Simulation summary

Q: What does r²SCAN give for an O atom (bonded to 4 In; 3.25 Å from the defect) at an O vacancy holding one H (charge +1; as H on metal; the missing O was bonded to 4 In; nearest metals In at 2.1 Å, In at 2.2 Å, In at 2.6 Å, In at 2.6 Å and In at 3.7 Å) in amorphous In-Ga-Zn oxide (In:Ga:Zn = 3:1:1) (remark: not checked against measurements; a learned potential made the glass; without the cell's charged background, about 0.2 eV higher per unit of positive charge; with the core hole its sign may differ)?
A: The initial-state contribution to the O 1s binding energy shift from the average over O atoms in the defect-free film is 0.50 eV and the change in the atom's initial-state O 1s binding energy on introducing the defect is 0.08 eV.

Q: What does r²SCAN give for an O atom (bonded to 3 In; 3.11 Å from the defect) at an O vacancy (charge 0; the missing O was bonded to 2 In and 1 Ga; nearest metals In at 1.3 Å, In at 1.9 Å, Ga at 2.6 Å, Zn at 3.1 Å and In at 3.9 Å) in In-Ga-Zn oxide (amorphous, 4:1:1 metal atomic ratio) (remark: not checked against measurements; a learned potential made the glass; with the core hole its sign may differ)?
A: The initial-state contribution to the O 1s binding energy shift from the average over O atoms in the defect-free film is -0.45 eV and the change in the atom's initial-state O 1s binding energy on introducing the defect is 0.06 eV.

Task: estimate the r²SCAN result for an O atom (bonded to 2 Ga and 1 Zn; 2.80 Å from the defect) at an O vacancy holding one H (charge -1; as H on metal; the missing O was bonded to 2 In, 1 Ga and 1 Zn; nearest metals Zn at 1.9 Å, In at 2.3 Å, In at 2.3 Å, Ga at 2.5 Å and In at 3.4 Å) in In-Ga-Zn oxide (amorphous, 1:2:1 metal atomic ratio) (remark: not checked against measurements; a learned potential made the glass; it may ionize in a larger cell; metals trap two of the electrons, and in HSE06 such forms are almost never as stable as charge +1; without the cell's charged background, about 0.2 eV higher per unit of positive charge; with the core hole its sign may differ).
Answer: initial-state contribution to the O 1s binding energy shift from the average over O atoms in the defect-free film -0.20 eV and change in the atom's initial-state O 1s binding energy on introducing the defect -0.13 eV

Q: What does r²SCAN give for an O atom (bonded to 2 Ga and 1 Zn; 3.19 Å from the defect) at interstitial H (charge -1; as H on metal; nearest metals Zn at 1.6 Å, Ga at 1.7 Å, Ga at 3.0 Å, Ga at 3.1 Å and Ga at 3.6 Å) in amorphous Ga-Zn oxide (Ga:Zn = 5:1) (remark: not checked against measurements; a learned potential made the glass; usually not the lowest form at this charge; without the cell's charged background, about 0.2 eV higher per unit of positive charge; with the core hole its sign may differ)?
A: The initial-state contribution to the O 1s binding energy shift from the average over O atoms in the defect-free film is -0.52 eV and the change in the atom's initial-state O 1s binding energy on introducing the defect is 0.00 eV.

Q: What does r²SCAN give for an O atom (bonded to 4 Zn; 3.74 Å from the defect) at an O vacancy holding one H (charge +1; as H on metal; the missing O was bonded to 1 In and 3 Zn; nearest metals In at 1.8 Å, Zn at 2.1 Å, Zn at 2.2 Å, Zn at 2.2 Å and In at 3.3 Å) in In-Zn-O in the amorphous phase (In:Zn at. ratio 1:3) (remark: not checked against measurements; a learned potential made the glass; without the cell's charged background, about 0.2 eV higher per unit of positive charge; with the core hole its sign may differ)?
A: The initial-state contribution to the O 1s binding energy shift from the average over O atoms in the defect-free film is 0.09 eV and the change in the atom's initial-state O 1s binding energy on introducing the defect is -0.09 eV.

Task: estimate the r²SCAN result for an O atom (bonded to 2 In and 2 Zn; 2.73 Å from the defect) at an O vacancy with one H 3.7 Å away (charge +1; as H on metal; the missing O was bonded to 3 In and 2 Zn; the metals nearest to the vacant site are Zn at 2.2 Å, In at 2.2 Å, In at 2.3 Å, In at 2.5 Å and Zn at 2.5 Å) in amorphous In-Ga-Zn oxide (In:Ga:Zn = 2:1:3) (remark: not checked against measurements; a learned potential made the glass; without the cell's charged background, about 0.2 eV higher per unit of positive charge; with the core hole its sign may differ).
Answer: initial-state contribution to the O 1s binding energy shift from the average over O atoms in the defect-free film -0.13 eV and change in the atom's initial-state O 1s binding energy on introducing the defect 0.18 eV

Task: estimate the r²SCAN result for an O atom (bonded to 3 In and 1 Ga; 3.66 Å from the defect) at an O vacancy (charge +2; the missing O was bonded to 4 In; nearest metals In at 2.4 Å, In at 2.4 Å, In at 2.6 Å, In at 2.7 Å and Ga at 3.3 Å) in In-Ga-Zn oxide (amorphous, 3:2:1 metal atomic ratio) (remark: not checked against measurements; a learned potential made the glass; includes a lasting rearrangement of the glass; without the cell's charged background, about 0.2 eV higher per unit of positive charge; with the core hole its sign may differ).
Answer: initial-state contribution to the O 1s binding energy shift from the average over O atoms in the defect-free film -0.62 eV and change in the atom's initial-state O 1s binding energy on introducing the defect 0.08 eV

Task: estimate the r²SCAN result for an O atom (bonded to 4 Zn; 3.38 Å from the defect) at interstitial H (charge +1; as a hydroxyl; nearest metals Zn at 2.3 Å, Zn at 2.4 Å, In at 2.5 Å, In at 2.7 Å and Zn at 2.9 Å) in In-Zn-O in the amorphous phase (In:Zn at. ratio 1:5) (remark: not checked against measurements; a learned potential made the glass; without the cell's charged background, about 0.2 eV higher per unit of positive charge; with the core hole its sign may differ).
Answer: initial-state contribution to the O 1s binding energy shift from the average over O atoms in the defect-free film 0.05 eV and change in the atom's initial-state O 1s binding energy on introducing the defect 0.02 eV

Task: estimate the r²SCAN result for an O atom (bonded to 1 In, 1 Ga and 1 Zn; to 1 In, 2 Ga and 1 Zn without the defect; 2.73 Å from the defect) at an O vacancy holding two H (charge 0; as two H on metals; the missing O was bonded to 1 In, 1 Ga and 2 Zn; nearest metals Ga at 1.6 Å, Zn at 1.9 Å, In at 2.5 Å, Zn at 2.7 Å and Zn at 3.4 Å) in In-Ga-Zn oxide (amorphous, 4:2:3 metal atomic ratio) (remark: not checked against measurements; a learned potential made the glass; with the core hole its sign may differ).
Answer: initial-state contribution to the O 1s binding energy shift from the average over O atoms in the defect-free film -0.49 eV and change in the atom's initial-state O 1s binding energy on introducing the defect -0.50 eV

Q: What does r²SCAN give for an O atom (bonded to 4 In; 3.95 Å from the defect) at an O vacancy (charge 0; the missing O was bonded to 2 In and 1 Ga; nearest metals Ga at 1.7 Å, In at 1.9 Å, In at 2.4 Å, In at 3.0 Å and Ga at 3.1 Å) in In-Ga-O in the amorphous phase (In:Ga at. ratio 2:1) (remark: not checked against measurements; a learned potential made the glass; with the core hole its sign may differ)?
A: The initial-state contribution to the O 1s binding energy shift from the average over O atoms in the defect-free film is 0.02 eV and the change in the atom's initial-state O 1s binding energy on introducing the defect is -0.17 eV.

Task: estimate the r²SCAN result for an O atom (bonded to 2 Ga and 1 Zn; 3.35 Å from the defect) at an O vacancy (charge 0; the missing O was bonded to 2 Ga and 1 Zn; nearest metals Zn at 1.6 Å, Ga at 1.7 Å, Ga at 2.4 Å, Ga at 3.1 Å and Ga at 3.2 Å) in Ga-Zn-O in the amorphous phase (Ga:Zn at. ratio 2:1) (remark: not checked against measurements; a learned potential made the glass; with the core hole its sign may differ).
Answer: initial-state contribution to the O 1s binding energy shift from the average over O atoms in the defect-free film 0.33 eV and change in the atom's initial-state O 1s binding energy on introducing the defect 0.07 eV

Task: estimate the r²SCAN result for an O atom (bonded to 1 In and 3 Ga; 2.94 Å from the defect) at an O vacancy (charge 0; the missing O was bonded to 3 Ga and 1 Zn; nearest metals Ga at 1.4 Å, Ga at 1.8 Å, Ga at 2.4 Å, Zn at 2.5 Å and Ga at 3.7 Å) in In-Ga-Zn oxide (amorphous, 1:4:1 metal atomic ratio) (remark: not checked against measurements; a learned potential made the glass; with the core hole its sign may differ).
Answer: initial-state contribution to the O 1s binding energy shift from the average over O atoms in the defect-free film -0.29 eV and change in the atom's initial-state O 1s binding energy on introducing the defect -0.18 eV

Task: estimate the r²SCAN result for an O atom (bonded to 2 In and 2 Zn; 3.33 Å from the defect) at an O vacancy (charge +2; the missing O was bonded to 1 In, 2 Ga and 1 Zn; nearest metals In at 1.9 Å, Ga at 2.2 Å, Zn at 2.2 Å, Ga at 2.3 Å and Zn at 2.9 Å) in In-Ga-Zn oxide (amorphous, 2:1:1 metal atomic ratio) (remark: not checked against measurements; a learned potential made the glass; without the cell's charged background, about 0.2 eV higher per unit of positive charge; with the core hole its sign may differ).
Answer: initial-state contribution to the O 1s binding energy shift from the average over O atoms in the defect-free film 1.00 eV and change in the atom's initial-state O 1s binding energy on introducing the defect 0.34 eV

Task: estimate the r²SCAN result for an O atom (bonded to 2 Ga and 1 Zn; 3.81 Å from the defect) at an O vacancy holding one H (charge +1; as H on metal; the missing O was bonded to 2 In and 1 Zn; nearest metals In at 2.1 Å, Zn at 2.5 Å, Zn at 2.6 Å, In at 2.7 Å and Zn at 3.2 Å) in amorphous In-Ga-Zn oxide (In:Ga:Zn = 2:1:2) (remark: not checked against measurements; a learned potential made the glass; without the cell's charged background, about 0.2 eV higher per unit of positive charge; with the core hole its sign may differ).
Answer: initial-state contribution to the O 1s binding energy shift from the average over O atoms in the defect-free film 0.28 eV and change in the atom's initial-state O 1s binding energy on introducing the defect 0.00 eV

Q: What does r²SCAN give for an O atom (bonded to 3 In; to 4 In without the defect; 2.69 Å from the defect) at an O vacancy holding one H (charge -1; as H on metal; the missing O was bonded to 3 In; nearest metals In at 1.8 Å, In at 2.0 Å, In at 3.0 Å, In at 3.5 Å and Zn at 3.5 Å) in In-Zn-O in the amorphous phase (In:Zn at. ratio 2:1) (remark: not checked against measurements; a learned potential made the glass; it may ionize in a larger cell; metals trap two of the electrons, and in HSE06 such forms are almost never as stable as charge +1; includes a lasting rearrangement of the glass; without the cell's charged background, about 0.2 eV higher per unit of positive charge; with the core hole its sign may differ)?
A: The initial-state contribution to the O 1s binding energy shift from the average over O atoms in the defect-free film is -0.36 eV and the change in the atom's initial-state O 1s binding energy on introducing the defect is -0.31 eV.

Q: What does r²SCAN give for an O atom (neighbours Ga at 1.88 Å (which has 5 O), Ga at 1.91 Å (6 O), Ga at 1.93 Å (4 O), Ga at 2.32 Å (5 O); 2.46 Å from the defect) at interstitial H (charge -1; as H on metal; nearest metals Ga at 1.6 Å, Ga at 2.8 Å, Ga at 2.9 Å, Ga at 3.0 Å and Ga at 3.2 Å) in amorphous Ga2O3 (remark: not checked against measurements; a learned potential made the glass; usually not the lowest form at this charge; without the cell's charged background, about 0.2 eV higher per unit of positive charge; with the core hole its sign may differ)?
A: The initial-state contribution to the O 1s binding energy shift from the average over O atoms in the defect-free film is 0.11 eV and the change in the atom's initial-state O 1s binding energy on introducing the defect is -0.70 eV.

Q: What does r²SCAN give for an O atom (bonded to 3 Ga; 2.95 Å from the defect) at an O vacancy (charge 0; the missing O was bonded to 3 Ga; nearest metals Ga at 1.4 Å, Ga at 1.8 Å, Ga at 2.2 Å, Ga at 3.4 Å and Ga at 3.4 Å) in In-Ga-O in the amorphous phase (In:Ga at. ratio 1:5) (remark: not checked against measurements; a learned potential made the glass; with the core hole its sign may differ)?
A: The initial-state contribution to the O 1s binding energy shift from the average over O atoms in the defect-free film is -0.02 eV and the change in the atom's initial-state O 1s binding energy on introducing the defect is -0.09 eV.

Q: What does r²SCAN give for an O atom (bonded to 2 In and 2 Zn; 2.99 Å from the defect) at an O vacancy with one H 2.5 Å away (charge -1; as H on metal; the missing O was bonded to 1 In and 3 Zn; the metals nearest to the vacant site are In at 1.6 Å, Zn at 1.8 Å, Zn at 1.8 Å, Zn at 2.1 Å and In at 3.4 Å) in In-Zn-O in the amorphous phase (In:Zn at. ratio 1:2) (remark: not checked against measurements; a learned potential made the glass; it may ionize in a larger cell; metals trap two of the electrons, and in HSE06 such forms are almost never as stable as charge +1; without the cell's charged background, about 0.2 eV higher per unit of positive charge; with the core hole its sign may differ)?
A: The initial-state contribution to the O 1s binding energy shift from the average over O atoms in the defect-free film is 0.03 eV and the change in the atom's initial-state O 1s binding energy on introducing the defect is 0.15 eV.

Task: estimate the r²SCAN result for an O atom (bonded to 3 In; 3.32 Å from the defect) at interstitial H (charge -1; as H on metal; nearest metals In at 1.7 Å, In at 2.2 Å, In at 2.6 Å, In at 2.8 Å and In at 2.9 Å) in amorphous In2O3 (remark: not checked against measurements; a learned potential made the glass; usually not the lowest form at this charge; without the cell's charged background, about 0.2 eV higher per unit of positive charge; with the core hole its sign may differ).
Answer: initial-state contribution to the O 1s binding energy shift from the average over O atoms in the defect-free film -0.07 eV and change in the atom's initial-state O 1s binding energy on introducing the defect -0.11 eV

Q: What does r²SCAN give for an O atom (bonded to 4 In; 3.61 Å from the defect) at interstitial H (charge +1; as a hydroxyl; nearest metals In at 2.6 Å, In at 2.7 Å, In at 2.8 Å, In at 2.9 Å and In at 3.1 Å) in amorphous In-Zn oxide (In:Zn = 5:1) (remark: not checked against measurements; a learned potential made the glass; without the cell's charged background, about 0.2 eV higher per unit of positive charge; with the core hole its sign may differ)?
A: The initial-state contribution to the O 1s binding energy shift from the average over O atoms in the defect-free film is 0.20 eV and the change in the atom's initial-state O 1s binding energy on introducing the defect is 0.07 eV.

Q: What does r²SCAN give for an O atom (of a hydroxyl; neighbours In at 2.19 Å (which has 5 O), In at 2.21 Å (6 O); H at 0.972 Å; 0.97 Å from the defect) at interstitial H (charge +1; as a hydroxyl; nearest metals In at 2.4 Å, In at 2.6 Å, Ga at 2.8 Å, In at 2.8 Å and In at 3.0 Å) in In-Ga-O in the amorphous phase (In:Ga at. ratio 3:1) (remark: not checked against measurements; a learned potential made the glass; includes a lasting rearrangement of the glass; without the cell's charged background, about 0.2 eV higher per unit of positive charge; with the core hole its sign may differ)?
A: The initial-state contribution to the O 1s binding energy shift from the average over O atoms in the defect-free film is 0.63 eV and the change in the atom's initial-state O 1s binding energy on introducing the defect is 1.18 eV.

Q: What does r²SCAN give for an O atom (bonded to 1 Ga and 2 Zn; 2.64 Å from the defect) at an O vacancy holding one H (charge +1; as H on metal; the missing O was bonded to 1 Ga and 2 Zn; nearest metals Ga at 1.7 Å, Zn at 2.0 Å, Zn at 2.1 Å, Ga at 3.0 Å and Zn at 3.4 Å) in Ga-Zn-O in the amorphous phase (Ga:Zn at. ratio 1:2) (remark: not checked against measurements; a learned potential made the glass; without the cell's charged background, about 0.2 eV higher per unit of positive charge; with the core hole its sign may differ)?
A: The initial-state contribution to the O 1s binding energy shift from the average over O atoms in the defect-free film is -0.52 eV and the change in the atom's initial-state O 1s binding energy on introducing the defect is 0.28 eV.

Q: What does r²SCAN give for an O atom (bonded to 1 Ga and 2 Zn; 3.30 Å from the defect) at interstitial H (charge -1; as H on metal; nearest metals Ga at 1.7 Å, Zn at 2.2 Å, In at 2.2 Å, Zn at 2.8 Å and In at 3.1 Å) in In-Ga-Zn oxide (amorphous, 1:1:2 metal atomic ratio) (remark: not checked against measurements; a learned potential made the glass; usually not the lowest form at this charge; without the cell's charged background, about 0.2 eV higher per unit of positive charge; with the core hole its sign may differ)?
A: The initial-state contribution to the O 1s binding energy shift from the average over O atoms in the defect-free film is -0.25 eV and the change in the atom's initial-state O 1s binding energy on introducing the defect is -0.01 eV.

Q: What does r²SCAN give for an O atom (bonded to 3 In and 1 Ga; 3.96 Å from the defect) at interstitial H (charge -1; as H on metal; nearest metals In at 1.8 Å, In at 1.9 Å, Zn at 2.7 Å, Zn at 3.4 Å and In at 3.4 Å) in In-Ga-Zn oxide (amorphous, 5:1:3 metal atomic ratio) (remark: not checked against measurements; a learned potential made the glass; usually not the lowest form at this charge; includes a lasting rearrangement of the glass; without the cell's charged background, about 0.2 eV higher per unit of positive charge; with the core hole its sign may differ)?
A: The initial-state contribution to the O 1s binding energy shift from the average over O atoms in the defect-free film is -0.10 eV and the change in the atom's initial-state O 1s binding energy on introducing the defect is 0.21 eV.